Computed values

| formula | symmetry | case | method | remark | enthalpy of formation [eV atom⁻¹] |
|---|---|---|---|---|---|
| Sc3Sn | Pm-3m, no. 221 | - | DFT (r2SCAN) | doubtful: it includes the strain energy of another functional's geometry | -0.43 |
| CoTeMoO6 | P2_12_12, no. 18 | two-dimensional (2D) nanosheet, 1L | rVV10 | not the ground state | -1.47 |
| ordered ZnSn0.5Si0.25Ge0.25N2 | Pm, no. 6 | - | PET-OMAD-S (machine-learned potential) | - | -0.34 |
| Al2S2Se | C2/m, no. 12 | - | r2SCAN+D4 | doubtful: it includes the strain energy of another functional's geometry | -1.16 |
| K2TlInAu4I8 | P222, no. 16 | - | hybrid DFT (HSE06) | - | -0.70 |
| Ti2Ru3Ni2Al3 | P4mm, no. 99 | - | DFT-PBEsol | - | -0.68 |
| Mg3Cd3SSe5 | Cm, no. 8 | - | PBEsol+D3(BJ) | - | -0.87 |
| Cr3B2 | P4/mbm, no. 127 | - | DFT (r2SCAN) | doubtful: it includes the strain energy of another functional's geometry | -0.27 |
| ScHfIrCo | F-43m | - | hybrid DFT (HSE06) | doubtful: it includes the strain energy of another functional's geometry | -0.96 |
| Al5PAsSb3 | Imm2 | - | r2SCAN+D3(BJ) | doubtful: it includes the strain energy of another functional's geometry | -0.35 |
| K3NbO2SeS | Cm | - | DFT (r2SCAN) | - | -1.94 |
| ordered Fe4NiIn1.5Ga0.5 | Pm, no. 6 | - | DFT-PBEsol | - | 0.01 |
| NbWSe2Te2 | Cm, no. 8 | - | OFR2 | doubtful: it includes the strain energy of another functional's geometry | -0.51 |
| ordered Si1.5Ge0.5C3 | Cm, no. 8 | - | MACE-MPA-0 (machine-learned potential) | - | 0.33 |
| HgMg2SeSTe | Cm, no. 8 | - | r2SCAN+D3(BJ) | doubtful: it includes the strain energy of another functional's geometry | -1.01 |
| Pd4Pt4In | I4/mmm, no. 139 | - | DFT (r2SCAN) | - | -0.25 |
| Pt2Ni3GeSi3 | Amm2, no. 38 | - | DFT (r2SCAN) | - | -0.36 |
| Ca6Cu6As3PSb2 | P-6 | - | PET-OMAD-S (machine-learned potential) | - | -0.73 |
| V3Cr3W2 | C2, no. 5 | - | SevenNet-l3i5 (machine-learned potential) | - | -0.08 |
| Na5AuCl4 | C2/m | - | PET-MAD-S 1.6 (machine-learned potential) | - | -1.69 |
| La2LuScO6 | P3m1, no. 156 | - | DFT-PBEsol | - | -3.43 |
| BaMg2N2O8 | P-3, no. 147 | - | MACE-MPA-0+D3(BJ) (machine-learned potential) | - | -1.49 |
| VSiTe | P4/nmm, no. 129 | two-dimensional (2D) nanosheet, 1L | rMS-RPBEl | doubtful: it includes the strain energy of another functional's geometry | -0.33 |
| Al3PAs2 | Imm2, no. 44 | - | DFT (LDA) | doubtful: it includes the strain energy of another functional's geometry | -0.51 |
| V6CrOsRu4 | Immm, no. 71 | - | DFT-PBEsol | - | -0.26 |
| Au2Sn | I4/mmm, no. 139 | - | DFT (r2SCAN) | - | -0.04 |
| Ca5Mg4Y | P4/mmm, no. 123 | - | DFT (r2SCAN) | - | -0.02 |
| TlAuI6 | C2/m | - | hybrid DFT (HSE06) | - | -0.32 |
| Ta6V7 | R-3m | - | hybrid DFT (HSE06) | doubtful: it includes the strain energy of another functional's geometry | -0.14 |
| ordered TaPtSi0.25Ge0.75 | Cm, no. 8 | - | DFT (r2SCAN) | - | -0.42 |
| HfZr2S2TeSe3 | Cm, no. 8 | - | HSE06+D3(BJ) | doubtful: it includes the strain energy of another functional's geometry | -1.54 |
| Sr2LaF8 | Immm | - | PET-MAD-S 1.6 (machine-learned potential) | - | -3.96 |